Calculated properties

Si(100)-(2×1), with one OH and one H on each dimer, and every OH on the same side of the row, surface Si atom (bonded to O and 2 Si, and to O of the adsorbate; 1.4 Å below the adsorbate-free surface's top heavy atom) beside reacted acetylacetone (enol) (inserted into a surface Si-Si bond), coverage 0.85 per nm² by r2SCAN on r2SCAN+rVV10 geometries (remark: other products may be lower) => Bader charge of Si (ground state) 1.62 e, Bader charge of Si (with the core hole, counting its charge) 0.86 e
β-silicon nitride in P6₃/m, no. 176, C_Si–C_N, N site (3 × Si, 1.73–1.74 Å), q = -1 by r2SCAN meta-GGA => Bader charge of Si (mean over 3 atoms 3.3 Å from the defect's centre) 3.08 e, Bader charge of N (one atom 3.5 Å from the defect's centre) -2.32 e, Bader charge of Si (one atom 3.9 Å from the defect's centre) 3.07 e, Bader charge of N (one atom 4.1 Å from the defect's centre) -2.31 e, Bader charge of N (one atom 5.0 Å from the defect's centre) -2.32 e, Bader charge of N (one atom 5.1 Å from the defect's centre) -2.32 e